Relaxed structures from a DFT study of Ir on Zn's site in Zn2SnO4 (P4122)

They can include metastable forms and reference structures, such as a clean host or a free molecule. Learned potentials proposed many of the starting structures, and made any amorphous part.

A periodic cell (IrO64Sn16Zn31, net moment 1 μB), relaxed in HSE06:
112
Lattice="6.133 6.133 -8.6148 6.133 -6.133 -8.6148 -6.133 6.133 -8.6148" pbc="T T T"
Zn 4.718 6.117 -23.673
O 6.048 4.568 -23.645
O 4.542 3.206 -21.635
O 4.556 6.066 -21.589
Zn 6.13 4.746 -21.538
O 7.711 3.202 -21.447
Zn 4.573 7.681 -20.441
O 2.931 4.544 -19.476
Sn 7.567 3.069 -19.388
O 6.204 4.563 -19.439
O 2.923 1.581 -19.295
O 6.2 1.572 -19.324
O 9.058 1.583 -19.284
O 2.92 7.716 -19.289
Zn 4.586 4.593 -18.31
O 1.52 0.129 -17.279
O 7.703 0.053 -17.281
O 1.534 2.892 -17.319
O 7.724 2.936 -17.321
O 1.567 6.201 -17.285
O 1.58 9.074 -17.324
O 4.552 0.053 -17.185
O 10.735 0.128 -17.188
Sn 3.098 1.435 -17.241
Zn 6.127 1.372 -17.233
Sn 9.159 1.435 -17.225
O 4.553 6.207 -17.18
Sn 3.06 7.575 -17.229
O 4.532 2.937 -17.146
Zn 7.669 4.592 -16.156
Zn 1.543 4.607 -16.13
Zn 1.536 10.707 -16.144
O -0.08 1.561 -15.17
O 3.198 1.581 -15.182
O 9.334 1.581 -15.172
O 3.197 7.716 -15.17
Zn 4.744 -0.002 -15.072
O 6.055 1.572 -15.143
Sn 4.689 3.068 -15.08
Zn -1.389 6.137 -15.079
Zn 4.742 6.136 -15.08
O -0.075 7.704 -15.135
Sn -1.442 9.196 -15.081
O 3.192 -1.581 -14.99
O 9.336 -1.574 -14.993
Sn -1.471 3.074 -15.044
O -0.087 4.546 -15.027
O 3.193 4.544 -14.988
O 6.051 4.562 -15.028
Zn 1.578 1.552 -13.995
Zn 7.67 1.555 -13.994
Zn 1.55 7.688 -14.003
O 4.543 -2.934 -13.015
O 4.553 -0.073 -12.976
O -1.592 3.196 -13.003
O 4.544 3.201 -13.02
O -1.578 6.059 -12.98
O 4.557 6.061 -12.973
Sn 3.059 -1.442 -12.927
Zn 6.125 -1.38 -12.931
Sn 9.196 -1.437 -12.929
O 1.566 -0.072 -12.879
O 7.701 -0.074 -12.872
Sn 3.063 4.691 -12.924
Zn 6.126 4.746 -12.928
Zn -0.002 4.752 -12.92
O 1.569 6.06 -12.876
O 7.714 -2.938 -12.849
O 1.579 3.199 -12.837
O 7.713 3.205 -12.832
Zn -1.547 7.689 -11.858
Zn 4.545 7.685 -11.857
Zn 4.573 1.555 -11.849
O 2.93 -1.588 -10.863
O -3.213 4.559 -10.858
O 2.931 4.552 -10.861
Sn 7.594 -3.059 -10.808
O 6.21 -1.587 -10.825
Zn 1.381 0.003 -10.772
Zn 7.512 0.003 -10.772
Sn 1.439 3.064 -10.771
Sn 7.566 3.064 -10.771
O 0.072 4.559 -10.827
O 6.208 4.568 -10.822
Zn 1.379 6.131 -10.78
O 6.203 -4.572 -10.682
O 0.07 1.573 -10.718
O 2.927 1.583 -10.682
O 6.198 1.571 -10.717
Zn 4.58 -1.526 -9.722
Zn -1.549 4.557 -9.702
Zn 4.586 4.574 -9.708
O 1.57 0.073 -8.671
O 1.58 2.928 -8.711
Ir 6.129 -4.627 -8.62
O 4.556 0.068 -8.566
Zn -0.005 1.385 -8.618
Sn 3.062 1.442 -8.623
Zn 6.128 1.387 -8.618
O 4.591 -3.242 -8.532
O -1.59 2.927 -8.526
O 4.543 2.94 -8.527
Zn 1.539 4.558 -7.535
O 3.203 1.583 -6.563
O -0.079 1.573 -6.519
Sn -1.448 3.065 -6.465
O 3.192 -1.59 -6.374
O -0.082 4.559 -6.41
Zn 1.551 1.547 -5.41
Sn 3.059 -1.437 -4.306
O 1.567 -0.067 -4.262
Zn 1.404 -0.016 -2.179

A periodic cell (IrO64Sn16Zn31, charge -1), relaxed in HSE06 with forces of up to 0.30 eV/Å left:
112
Lattice="6.133 6.133 -8.6148 6.133 -6.133 -8.6148 -6.133 6.133 -8.6148" pbc="T T T"
Zn 4.768 6.116 -23.746
O 4.547 6.066 -21.667
O 4.535 3.194 -21.645
Zn 6.085 4.728 -21.506
O 7.692 3.201 -21.422
Zn 4.569 7.655 -20.487
O 2.926 4.666 -19.578
O 6.201 1.548 -19.356
Sn 7.533 3.066 -19.353
O 6.147 4.54 -19.401
O 2.943 1.61 -19.282
O 9.037 1.572 -19.296
O 2.945 7.746 -19.297
Sn 1.433 3.111 -19.208
Zn 4.393 4.502 -18.201
O 2.418 3.548 -17.413
O 7.644 0.073 -17.28
Ir 0.138 1.561 -17.348
O 7.795 2.942 -17.315
O 1.544 6.298 -17.273
O 1.594 9.108 -17.345
O 4.473 0.092 -17.155
Zn 6.099 1.332 -17.217
Sn 9.19 1.398 -17.244
Sn 3.013 1.56 -17.198
O 4.535 6.219 -17.16
Sn 3.062 7.611 -17.229
O 10.525 -0.072 -17.124
O 4.789 2.848 -17.078
Zn 7.688 4.57 -16.153
Zn 1.533 10.73 -16.16
Zn 1.596 4.679 -16.107
O -0.006 1.574 -15.228
O 9.364 1.608 -15.192
O 3.181 7.741 -15.162
Zn 4.721 0 -15.072
O 6.069 1.534 -15.053
O 3.206 1.617 -15.144
Sn -1.409 3.063 -15.112
Zn -1.381 6.136 -15.086
Zn 4.743 6.134 -15.067
O -0.082 7.705 -15.123
Sn -1.458 9.188 -15.082
O 3.172 -1.581 -14.971
Sn 4.747 3.062 -15.048
O -0.05 4.564 -15.045
O 6.096 4.573 -14.991
O -0.083 10.675 -15.028
O 3.268 4.574 -14.931
Zn 1.576 1.548 -13.992
Zn 7.713 1.549 -14.003
Zn 1.539 7.695 -13.985
O -1.55 3.183 -13.055
O 4.513 -2.928 -13.007
Sn 9.163 -1.452 -12.958
O 4.533 -0.092 -12.956
O 4.561 3.194 -12.99
O -1.56 6.048 -12.986
O 4.56 6.062 -12.957
Sn 3.033 -1.445 -12.914
Zn 6.127 -1.412 -12.898
O 1.535 -0.078 -12.868
O 7.681 -0.071 -12.911
Sn -3.044 4.674 -12.949
Zn 0.009 4.743 -12.925
Sn 3.082 4.68 -12.903
Zn 6.145 4.78 -12.911
O 1.579 6.046 -12.883
O 1.579 3.194 -12.831
O 7.754 3.199 -12.843
O 7.682 -2.932 -12.75
Zn 4.539 7.686 -11.851
Zn 4.579 1.54 -11.845
Zn -1.574 7.69 -11.845
O 2.899 -1.585 -10.855
O -3.179 4.547 -10.892
O 2.915 4.531 -10.86
O 6.193 -1.541 -10.798
Zn 1.324 -0.027 -10.751
Zn 7.552 0.016 -10.789
Sn 1.425 3.053 -10.772
Sn 7.585 3.077 -10.786
O 0.059 4.549 -10.815
O 6.216 4.557 -10.841
Zn 1.37 6.126 -10.782
O 0.052 1.565 -10.722
O 2.916 1.577 -10.672
O 6.218 1.581 -10.739
Zn 4.56 -1.535 -9.716
Zn -1.573 4.618 -9.671
Zn 4.593 4.557 -9.709
O 1.551 0.07 -8.659
O 1.567 2.919 -8.714
O -4.544 6.185 -8.724
O 4.627 -3.246 -8.584
O 4.54 0.066 -8.568
Zn -0.021 1.378 -8.604
Sn 3.046 1.432 -8.613
Zn 6.111 1.411 -8.639
O -1.587 2.948 -8.51
O 4.548 2.897 -8.53
Zn 1.529 4.573 -7.548
O 3.184 1.576 -6.555
O -0.087 1.582 -6.492
O 3.24 -1.595 -6.399
Sn -1.461 3.073 -6.447
O 3.157 4.493 -6.377
O -0.094 4.556 -6.407
Zn 1.539 1.597 -5.335
O 1.609 -0.083 -4.289
Zn 1.461 0.011 -2.197
O 0.075 1.498 -2.216

A periodic cell (IrO64Sn16Zn31, charge +3, net moment 2 μB), relaxed in DD-RSH-CAM with forces of up to 0.12 eV/Å left:
112
Lattice="6.133 6.133 -8.6148 6.133 -6.133 -8.6148 -6.133 6.133 -8.6148" pbc="T T T"
O 5.997 4.596 -23.652
Zn 4.638 6.095 -23.621
O 4.53 3.205 -21.641
O 4.55 6.055 -21.585
Sn 3.068 4.68 -21.534
Zn 6.129 4.734 -21.525
O 7.718 3.204 -21.431
Zn 4.585 7.675 -20.422
O 2.951 4.533 -19.473
Sn 7.566 3.077 -19.387
O 6.225 4.564 -19.434
O 2.866 1.562 -19.26
O 6.213 1.579 -19.313
O 9.046 1.59 -19.271
O 2.924 7.728 -19.273
Zn 4.615 4.62 -18.296
O 7.728 0.062 -17.274
O 10.802 0.199 -17.26
O 1.487 2.833 -17.307
O 7.75 2.943 -17.329
O 1.575 6.223 -17.282
O 1.592 9.078 -17.332
O 4.536 0.062 -17.188
O 1.461 0.2 -17.203
Zn 6.132 1.366 -17.231
Sn 3.128 1.451 -17.224
Sn 9.137 1.451 -17.238
O 4.552 6.231 -17.174
Sn 3.067 7.588 -17.225
O 4.514 2.943 -17.134
Zn 1.545 4.682 -16.08
Zn 1.521 10.628 -16.08
O -0.042 1.593 -15.334
O 3.217 1.59 -15.192
O 9.398 1.562 -15.202
O 3.197 7.727 -15.177
Zn 4.75 -0.008 -15.058
O 6.051 1.579 -15.149
Sn -1.51 3.109 -15.05
Sn 4.698 3.077 -15.075
Zn 4.738 6.143 -15.084
Zn -1.398 6.16 -15.076
O -0.09 7.726 -15.129
Sn -1.46 9.197 -15.079
O 3.189 -1.592 -14.972
O 9.33 -1.576 -14.976
O -0.114 4.528 -15.038
O 3.196 4.531 -14.974
O 6.038 4.564 -15.028
Zn 7.651 1.543 -13.972
Zn 1.545 7.683 -14.002
Zn 1.706 1.545 -13.914
O 4.537 -2.938 -13.02
O 4.55 -0.095 -12.965
O -1.592 3.181 -13.039
O 4.546 3.204 -13.032
O -1.584 6.033 -12.983
O 4.557 6.041 -12.964
Sn 3.062 -1.455 -12.923
Zn 6.129 -1.396 -12.936
O 1.573 -0.092 -12.883
O 7.715 -0.1 -12.864
Zn 0.002 4.737 -12.912
Sn 3.069 4.678 -12.925
Zn 6.135 4.734 -12.937
O 1.581 6.038 -12.882
O 7.722 -2.952 -12.81
O 1.593 3.195 -12.828
O 7.733 3.204 -12.821
Zn -1.52 7.676 -11.876
Zn 4.425 7.678 -11.933
Zn 4.586 1.55 -11.845
O 2.935 -1.602 -10.874
O 2.942 4.541 -10.875
O -3.199 4.557 -10.871
Sn 7.641 -3.024 -10.798
O 6.245 -1.605 -10.81
Zn 1.393 0.011 -10.763
Zn 7.529 0.027 -10.771
Sn 1.455 3.063 -10.766
Sn 7.592 3.065 -10.769
O 0.098 4.551 -10.83
O 6.267 4.595 -10.81
Zn 1.381 6.125 -10.79
O 0.093 1.583 -10.72
O 2.935 1.594 -10.671
O 6.221 1.593 -10.718
O 6.173 -4.54 -10.514
Zn 4.586 -1.452 -9.767
Zn 4.609 4.494 -9.769
Zn -1.525 4.545 -9.699
O 1.579 0.098 -8.673
O 1.594 2.93 -8.721
Ir 6.131 -4.651 -8.617
O 4.556 0.09 -8.566
Zn -0.001 1.404 -8.616
Zn 6.132 1.409 -8.616
Sn 3.064 1.455 -8.623
O 4.644 -3.3 -8.54
O -1.596 2.929 -8.511
O 4.539 2.945 -8.515
Zn 1.516 -1.513 -7.552
Zn 1.524 4.546 -7.533
O 3.207 1.594 -6.574
O -0.095 1.583 -6.512
Sn -1.457 3.063 -6.467
O 3.179 -1.6 -6.374
O -0.1 4.551 -6.403
Zn 1.545 1.542 -5.426
Sn 3.062 -1.452 -4.313
O 1.581 -0.078 -4.262
Zn 1.493 -0.039 -2.226

A periodic cell (IrO64Sn16Zn31, charge +2, net moment 1 μB), relaxed in DD-RSH-CAM with forces of up to 0.26 eV/Å left:
112
Lattice="6.133 6.133 -8.6148 6.133 -6.133 -8.6148 -6.133 6.133 -8.6148" pbc="T T T"
Zn 4.673 6.108 -23.652
O 6.015 4.576 -23.65
O 4.529 3.206 -21.646
O 4.55 6.053 -21.594
Zn 6.129 4.734 -21.533
O 7.719 3.203 -21.432
Zn 4.579 7.673 -20.432
O 2.941 4.531 -19.485
Sn 7.574 3.071 -19.387
O 6.225 4.558 -19.436
O 2.895 1.577 -19.273
O 6.215 1.58 -19.32
O 9.054 1.588 -19.272
O 2.918 7.726 -19.277
Zn 4.604 4.609 -18.304
O 7.715 0.064 -17.277
O 1.488 0.17 -17.253
O 1.512 2.858 -17.321
O 7.744 2.938 -17.332
O 1.573 6.22 -17.283
O 1.588 9.075 -17.335
O 4.537 0.066 -17.19
O 10.766 0.169 -17.209
Sn 3.109 1.444 -17.232
Zn 6.128 1.375 -17.233
Sn 9.144 1.439 -17.234
O 4.547 6.228 -17.18
Sn 3.062 7.584 -17.228
O 4.514 2.939 -17.135
Zn 7.652 4.609 -16.163
Zn 1.537 4.647 -16.105
Zn 1.526 10.668 -16.114
O -0.067 1.591 -15.258
O 3.202 1.589 -15.195
O 9.358 1.581 -15.195
O 3.195 7.726 -15.18
Zn 4.74 -0.006 -15.067
O 6.04 1.58 -15.146
Sn 4.682 3.071 -15.079
Zn -1.402 6.147 -15.078
Zn 4.731 6.14 -15.081
O -0.094 7.717 -15.131
Sn -1.457 9.196 -15.082
O 3.188 -1.592 -14.976
O 9.333 -1.581 -14.98
Sn -1.497 3.089 -15.044
O -0.115 4.533 -15.035
O 3.19 4.533 -14.975
O 6.031 4.558 -15.03
Zn 1.616 1.548 -13.972
Zn 7.656 1.547 -13.987
Zn 1.544 7.682 -14.002
O 4.534 -2.936 -13.024
O 4.547 -0.095 -12.972
O -1.601 3.187 -13.027
O 4.538 3.203 -13.033
O -1.587 6.036 -12.979
O 4.552 6.044 -12.964
Sn 3.059 -1.451 -12.926
Zn 6.126 -1.394 -12.934
Sn 9.197 -1.446 -12.928
O 1.571 -0.088 -12.888
O 7.71 -0.095 -12.873
Zn -0.002 4.738 -12.917
Sn 3.064 4.681 -12.925
Zn 6.126 4.734 -12.933
O 1.575 6.038 -12.88
O 7.724 -2.946 -12.824
O 1.588 3.197 -12.828
O 7.725 3.207 -12.821
Zn 4.579 1.549 -11.85
Zn -1.533 7.679 -11.866
Zn 4.504 7.681 -11.881
O 2.933 -1.601 -10.876
O 2.934 4.541 -10.875
O -3.21 4.553 -10.871
Sn 7.621 -3.041 -10.806
O 6.237 -1.598 -10.818
Zn 1.392 0.007 -10.771
Zn 7.525 0.016 -10.775
Sn 1.449 3.062 -10.771
Sn 7.58 3.065 -10.77
O 0.091 4.55 -10.829
O 6.242 4.58 -10.814
Zn 1.382 6.127 -10.785
O 0.088 1.58 -10.722
O 2.928 1.592 -10.672
O 6.216 1.586 -10.721
O 6.185 -4.538 -10.59
Zn 4.587 -1.487 -9.747
Zn 4.596 4.54 -9.734
Zn -1.536 4.552 -9.7
O 1.576 0.094 -8.672
O 1.59 2.927 -8.724
Ir 6.135 -4.637 -8.616
O 4.55 0.086 -8.569
Zn -0.005 1.4 -8.618
Zn 6.127 1.401 -8.618
Sn 3.061 1.451 -8.625
O 4.616 -3.282 -8.534
O -1.601 2.927 -8.512
O 4.535 2.941 -8.517
Zn 1.526 4.552 -7.536
O 3.205 1.592 -6.575
O -0.099 1.58 -6.515
Sn -1.459 3.063 -6.466
O 3.183 -1.602 -6.368
O -0.102 4.551 -6.408
Zn 1.544 1.541 -5.42
Sn 3.058 -1.447 -4.309
O 1.573 -0.079 -4.259
Zn 1.452 -0.023 -2.203

A periodic cell (IrO64Sn16Zn31, charge +1), relaxed in DD-RSH-CAM:
112
Lattice="6.133 6.133 -8.6148 6.133 -6.133 -8.6148 -6.133 6.133 -8.6148" pbc="T T T"
Zn 4.714 6.118 -23.672
O 4.537 3.205 -21.645
O 4.554 6.048 -21.586
Zn 6.134 4.736 -21.535
O 7.725 3.202 -21.432
Zn 4.583 7.676 -20.441
O 2.934 4.534 -19.488
Sn 7.583 3.07 -19.385
O 6.228 4.555 -19.433
O 2.927 1.593 -19.28
O 6.225 1.58 -19.325
O 9.063 1.593 -19.27
O 2.925 7.726 -19.276
Zn 4.596 4.6 -18.308
O 1.529 0.148 -17.275
O 7.716 0.076 -17.276
O 1.541 2.889 -17.327
O 7.739 2.938 -17.331
O 1.577 6.221 -17.279
O 1.593 9.074 -17.334
O 4.548 0.076 -17.187
O 10.734 0.148 -17.187
Sn 3.096 1.448 -17.238
Zn 6.132 1.385 -17.231
Sn 9.168 1.447 -17.224
O 4.55 6.226 -17.182
Sn 3.064 7.586 -17.227
O 4.525 2.938 -17.131
Zn 1.54 4.616 -16.126
Zn 1.534 10.711 -16.141
O -0.093 1.57 -15.17
O 3.201 1.593 -15.192
O 9.337 1.593 -15.183
O 3.2 7.726 -15.18
Zn 4.736 -0.003 -15.071
O 6.039 1.58 -15.138
Sn 4.68 3.07 -15.077
Zn -1.398 6.138 -15.077
Zn 4.733 6.137 -15.078
O -0.091 7.713 -15.128
Sn -1.451 9.198 -15.079
O 3.195 -1.59 -14.976
O 9.339 -1.583 -14.979
Sn -1.475 3.074 -15.047
O -0.103 4.541 -15.028
O 3.194 4.536 -14.974
O 6.036 4.556 -15.029
O -0.1 10.694 -15.031
Zn 1.577 1.546 -13.991
Zn 7.667 1.549 -13.992
Zn 1.548 7.682 -14.001
O 4.538 -2.935 -13.025
O 4.551 -0.092 -12.971
O -1.598 3.196 -13.018
O 4.539 3.201 -13.031
O -1.581 6.04 -12.974
O 4.553 6.043 -12.968
Sn 3.064 -1.452 -12.926
Zn 6.13 -1.393 -12.93
Sn 9.202 -1.446 -12.929
O 1.578 -0.09 -12.88
O 7.712 -0.094 -12.874
Zn 0.001 4.74 -12.917
Sn 3.067 4.681 -12.923
Zn 6.13 4.736 -12.927
O 1.58 6.041 -12.876
O 7.728 -2.937 -12.829
O 1.593 3.198 -12.823
O 7.726 3.205 -12.818
Zn -1.536 7.682 -11.856
Zn 4.553 7.678 -11.856
Zn 4.583 1.549 -11.847
O 2.936 -1.596 -10.874
O -3.208 4.55 -10.868
O 2.935 4.543 -10.872
Sn 7.606 -3.06 -10.799
O 6.233 -1.593 -10.82
Zn 1.397 0.004 -10.769
Zn 7.529 0.005 -10.77
Sn 1.453 3.065 -10.77
Sn 7.582 3.065 -10.769
O 0.095 4.553 -10.822
O 6.23 4.561 -10.817
Zn 1.395 6.13 -10.777
O 6.225 -4.563 -10.678
O 0.093 1.58 -10.719
O 2.931 1.593 -10.667
O 6.222 1.579 -10.719
Zn 4.591 -1.517 -9.721
Zn -1.539 4.566 -9.698
Zn 4.597 4.578 -9.706
O 1.581 0.094 -8.666
O 1.593 2.929 -8.721
Ir 6.131 -4.622 -8.617
O 4.553 0.088 -8.569
Zn -0.001 1.397 -8.616
Zn 6.132 1.4 -8.616
Sn 3.067 1.453 -8.62
O 4.589 -3.243 -8.519
O -1.595 2.93 -8.511
O 4.538 2.941 -8.513
Zn 1.535 -1.533 -7.54
Zn 1.537 4.566 -7.535
O 3.206 1.593 -6.571
O -0.095 1.58 -6.513
Sn -1.456 3.065 -6.463
O 3.197 -1.599 -6.359
O -0.097 4.553 -6.411
Zn 1.548 1.543 -5.406
Sn 3.062 -1.446 -4.304
O 1.577 -0.085 -4.261
Zn 1.417 -0.015 -2.175

A periodic cell (IrO64Sn16Zn31, charge -1), relaxed in DD-RSH-CAM with forces of up to 0.15 eV/Å left:
112
Lattice="6.133 6.133 -8.6148 6.133 -6.133 -8.6148 -6.133 6.133 -8.6148" pbc="T T T"
Zn 4.754 6.112 -23.757
O 4.533 3.195 -21.655
O 4.544 6.05 -21.664
Zn 6.093 4.721 -21.515
O 7.708 3.201 -21.421
Zn 4.575 7.652 -20.488
O 2.931 4.656 -19.581
O 6.218 1.562 -19.359
Sn 7.549 3.067 -19.363
O 6.175 4.536 -19.411
O 2.942 1.618 -19.271
O 9.038 1.575 -19.286
O 2.944 7.756 -19.284
Sn 1.453 3.113 -19.231
Zn 4.397 4.513 -18.204
O 2.387 3.506 -17.426
O 1.603 0.113 -17.316
O 7.633 0.095 -17.284
Ir 0.113 1.567 -17.338
O 7.79 2.934 -17.331
O 1.556 6.31 -17.271
O 1.605 9.112 -17.349
O 4.49 0.107 -17.16
Zn 6.109 1.364 -17.218
Sn 9.19 1.396 -17.243
Sn 3.052 1.563 -17.21
O 4.527 6.233 -17.159
Sn 3.063 7.621 -17.227
O 4.775 2.862 -17.067
Zn 7.682 4.57 -16.157
Zn 1.596 4.676 -16.118
O -0.039 1.582 -15.22
O 3.209 1.629 -15.162
O 9.356 1.616 -15.2
O 3.185 7.751 -15.172
Zn 4.725 0 -15.071
Sn -1.426 3.062 -15.113
Zn -1.394 6.131 -15.086
Zn 4.734 6.134 -15.064
O -0.101 7.708 -15.122
Sn -1.467 9.189 -15.082
O 3.184 -1.583 -14.965
O 6.054 1.548 -15.048
Sn 4.738 3.064 -15.043
O -0.072 4.554 -15.048
O 6.08 4.566 -14.987
O -0.096 10.667 -15.035
O 3.267 4.567 -14.927
Zn 1.563 1.545 -14.007
Zn 7.707 1.545 -13.997
Zn 1.534 7.689 -13.99
O -1.566 3.189 -13.063
O 4.515 -2.926 -13.02
Sn 9.171 -1.457 -12.952
O 4.534 -0.106 -12.956
O 4.552 3.196 -12.999
O -1.566 6.035 -12.982
O 4.553 6.047 -12.952
Sn 3.04 -1.451 -12.917
Zn 6.132 -1.418 -12.9
O 1.55 -0.093 -12.877
O 7.692 -0.085 -12.907
Sn -3.047 4.675 -12.943
Zn 0.006 4.727 -12.93
Sn 3.078 4.676 -12.909
Zn 6.144 4.772 -12.904
O 1.581 6.03 -12.886
O 1.587 3.193 -12.826
O 7.758 3.205 -12.824
O 7.697 -2.929 -12.746
Zn 4.587 1.535 -11.844
Zn -1.563 7.688 -11.848
Zn 4.551 7.682 -11.846
O 2.907 -1.594 -10.869
O -3.186 4.548 -10.894
O 2.91 4.519 -10.879
O 6.217 -1.548 -10.795
Zn 1.34 -0.029 -10.757
Zn 7.564 0.019 -10.787
Sn 1.434 3.05 -10.776
Sn 7.593 3.081 -10.778
O 0.076 4.54 -10.82
O 6.232 4.557 -10.829
Zn 1.375 6.126 -10.78
O 0.071 1.569 -10.726
O 2.917 1.582 -10.664
O 6.236 1.59 -10.735
Zn 4.573 -1.54 -9.712
Zn 4.582 4.549 -9.707
Zn -1.562 4.621 -9.677
O 1.558 0.082 -8.661
O 1.578 2.916 -8.728
O 4.595 -3.248 -8.57
O 4.534 0.076 -8.571
Zn -0.019 1.386 -8.606
Sn 3.047 1.434 -8.614
Zn 6.111 1.412 -8.636
O -1.592 2.947 -8.502
O 4.544 2.884 -8.519
O 4.3 6.007 -8.487
Zn 1.536 4.584 -7.556
Zn -4.601 4.617 -7.547
O 3.186 1.579 -6.566
O -0.101 1.586 -6.493
O 3.233 -1.601 -6.382
Sn -1.463 3.074 -6.45
O -0.102 4.549 -6.409
O 3.153 4.476 -6.356
Zn 1.537 1.586 -5.337
O 1.609 -0.093 -4.274
Zn 1.45 0.018 -2.176
O 0.096 1.538 -2.198

A periodic cell (IrO64Sn16Zn31, net moment 1 μB), relaxed in DD-RSH-CAM with forces of up to 0.14 eV/Å left:
112
Lattice="6.133 6.133 -8.6148 6.133 -6.133 -8.6148 -6.133 6.133 -8.6148" pbc="T T T"
Zn 4.711 6.117 -23.674
O 4.533 3.204 -21.645
O 4.55 6.047 -21.59
Zn 6.13 4.733 -21.537
O 7.72 3.201 -21.435
Zn 4.579 7.674 -20.443
O 2.93 4.535 -19.485
Sn 7.577 3.068 -19.388
O 6.222 4.556 -19.436
O 2.918 1.592 -19.278
O 6.219 1.578 -19.326
O 9.06 1.591 -19.275
O 2.922 7.726 -19.279
Zn 4.592 4.598 -18.309
O 1.52 0.147 -17.278
O 7.712 0.074 -17.28
O 1.535 2.889 -17.328
O 7.736 2.935 -17.333
O 1.572 6.22 -17.284
O 1.588 9.073 -17.337
O 4.543 0.073 -17.187
O 10.735 0.146 -17.189
Sn 3.092 1.445 -17.237
Zn 6.127 1.384 -17.233
Sn 9.165 1.445 -17.229
O 4.548 6.225 -17.182
Sn 3.061 7.584 -17.23
O 4.521 2.936 -17.134
Zn 7.664 4.597 -16.157
Zn 1.537 4.615 -16.129
Zn 1.53 10.71 -16.143
O -0.096 1.569 -15.178
O 3.195 1.589 -15.191
O 9.339 1.591 -15.188
O 3.196 7.724 -15.182
Zn 4.732 -0.003 -15.072
O 6.037 1.578 -15.141
Sn 4.678 3.067 -15.079
Zn -1.402 6.138 -15.079
Zn 4.73 6.136 -15.08
O -0.093 7.711 -15.133
Sn -1.453 9.196 -15.08
O 3.191 -1.59 -14.978
O 9.336 -1.582 -14.98
Sn -1.477 3.076 -15.048
O -0.104 4.542 -15.028
O 3.192 4.536 -14.977
O 6.033 4.556 -15.03
O -0.102 10.694 -15.03
Zn 1.57 1.545 -13.993
Zn 7.667 1.548 -13.998
Zn 1.545 7.682 -14.003
O 4.535 -2.934 -13.027
O 4.548 -0.092 -12.975
O -1.598 3.194 -13.018
O 4.535 3.201 -13.032
O -1.585 6.041 -12.978
O 4.551 6.043 -12.972
Sn 3.059 -1.452 -12.926
Zn 6.126 -1.392 -12.932
Sn 9.195 -1.448 -12.927
O 1.571 -0.09 -12.879
O 7.708 -0.092 -12.874
Zn -0.003 4.74 -12.919
Sn 3.062 4.681 -12.924
Zn 6.126 4.732 -12.93
O 1.575 6.042 -12.877
O 7.72 -2.94 -12.834
O 1.587 3.199 -12.825
O 7.722 3.204 -12.822
Zn -1.545 7.682 -11.854
Zn 4.552 7.678 -11.859
Zn 4.579 1.549 -11.849
O 2.931 -1.597 -10.874
O 2.931 4.543 -10.873
O -3.213 4.552 -10.87
Sn 7.6 -3.057 -10.804
O 6.226 -1.591 -10.824
Zn 1.393 0.003 -10.771
Zn 7.525 0.005 -10.772
Sn 1.448 3.064 -10.771
Sn 7.577 3.064 -10.772
O 0.089 4.553 -10.825
O 6.225 4.56 -10.821
Zn 1.391 6.13 -10.779
O 6.219 -4.564 -10.675
O 0.087 1.579 -10.72
O 2.927 1.592 -10.67
O 6.216 1.578 -10.719
Zn 4.586 -1.518 -9.722
Zn -1.544 4.565 -9.701
Zn 4.593 4.577 -9.708
O 1.575 0.091 -8.669
O 1.588 2.93 -8.721
Ir 6.129 -4.618 -8.62
O 4.55 0.087 -8.568
Zn -0.005 1.398 -8.619
Zn 6.128 1.399 -8.619
Sn 3.062 1.451 -8.623
O 4.589 -3.244 -8.524
O -1.598 2.929 -8.515
O 4.535 2.94 -8.515
Zn 1.535 4.566 -7.535
O 3.201 1.592 -6.573
O -0.097 1.579 -6.518
Sn -1.458 3.065 -6.466
O 3.192 -1.599 -6.365
O -0.099 4.553 -6.412
Zn 1.544 1.54 -5.409
Sn 3.059 -1.448 -4.308
O 1.572 -0.086 -4.262
Zn 1.411 -0.016 -2.178
